Calculated properties

Formula & Symmetry & Case & Method & Result & measured \\
\hline
rubidium acetylide (Rb$_2$C$_2$) & P$\bar{6}$2m & - & r²SCAN+rVV10 & density 3.03 g/cm³; energy above competing phases 219 meV/atom; cohesive energy 4.08 eV/atom & - \\
Zr5Bi3P & P63/mcm & - & a learned potential, Reuss's bound at 300 K, on a structure that the potential relaxed and DFT didn't & Reuss bulk modulus at 300 K by a learned potential 106.6 GPa & - \\
Ga$_2$PtSe$_4$ & I4/m & - & r²SCAN+rVV10 & theoretical band gap 2.08 eV & - \\
scrutinyite-type stannic oxide & - & gap: HSE06, wavelength: 589, thickness: 500 & r²SCAN with independent particles and HSE06's gap, at long wavelengths & long-wave refractive index by independent particles 1.96; long-wave birefringence by independent particles 0.036 & SnO2 (P42/mnm): refractive index = 1.997 (at 589 nm); SnO2 (cassiterite, P42/mnm): size of the birefringence = 0.098 (at 589 nm) \\
ordered La$_3$In$_{0.5}$Ga$_{0.5}$ & P4/mmm & - & linear response in PBEsol & electron-phonon coupling λ 1.95 & - \\
BiTlSCl$_2$ & Pnma & - & r²SCAN+rVV10 & volume 28.0 Å³ per atom & - \\
Pb$_2$InTe & R$\bar{3}$m & - & GGA-PBE & formation energy -0.03 eV per atom & - \\
LaVO4 & P21/c & temperature: 300 & Boltzmann equation in PET-MAD, on a structure that the potential relaxed and DFT didn't & share of the lattice thermal conductivity that is tunnelling between modes at 300 K by the Boltzmann equation in a learned potential 22 %; share of the heat-carrying phonons' scattering that is by four-phonon collisions at 300 K by the Boltzmann equation in a learned potential 7 %; free path beyond which half of the heat is carried at 300 K by the Boltzmann equation in a learned potential 7.2 nm & - \\